Simulation summary

r2SCAN run on non-crystalline In–Ga–Zn oxide with [In]:[Ga]:[Zn] = 2:2:1, 11 O atoms (those within 4 Å of the defect) at interstitial H (charge -1; as H on metal; nearest metals In at 1.8 Å, In at 2.1 Å, Ga at 3.3 Å, Zn at 3.4 Å and In at 3.6 Å) (remark: not checked against measurements; a learned potential made the glass; usually not the lowest form at this charge; without the cell's charged background, about 0.2 eV higher per unit of positive charge) finished: average initial-state O 1s core-level binding energy shift relative to the same atoms in the defect-free structure = -0.23 eV
r2SCAN run on non-crystalline In–Ga–Zn oxide with [In]:[Ga]:[Zn] = 2:1:3, 11 non-hydroxyl O atoms (those within 4 Å of the defect) at interstitial H (charge -1; as a hydroxyl; nearest metals Zn at 2.5 Å, Zn at 2.5 Å, Zn at 2.6 Å, In at 2.7 Å and In at 2.7 Å) (remark: not checked against measurements; a learned potential made the glass; metals trap two of the electrons, and in HSE06 such forms are almost never as stable as charge +1; includes a lasting rearrangement of the glass; without the cell's charged background, about 0.2 eV higher per unit of positive charge) finished: average initial-state O 1s core-level binding energy shift relative to the same atoms in the defect-free structure = -0.10 eV
r2SCAN run on amorphous In-Zn oxide (In:Zn = 1:1), 18 non-hydroxyl O atoms (those within 4 Å of the defect) at an O vacancy holding two H (charge +2; as one H on metal and a hydroxyl; the missing O was bonded to 4 In; nearest metals In at 2.0 Å, In at 2.1 Å, In at 2.4 Å, In at 2.6 Å and In at 3.5 Å) (remark: not checked against measurements; a learned potential made the glass; without the cell's charged background, about 0.2 eV higher per unit of positive charge) finished: average initial-state O 1s core-level binding energy shift relative to the same atoms in the defect-free structure = 0.17 eV
r2SCAN run on amorphous form of InGaZnO4, 13 O atoms (those within 4 Å of the defect) at an O vacancy (charge 0; the missing O was bonded to 1 In, 2 Ga and 1 Zn; nearest metals Ga at 1.5 Å, Ga at 1.7 Å, Zn at 2.2 Å, In at 2.4 Å and Ga at 3.5 Å) (remark: not checked against measurements; a learned potential made the glass) finished: average initial-state O 1s core-level binding energy shift relative to the same atoms in the defect-free structure = 0.07 eV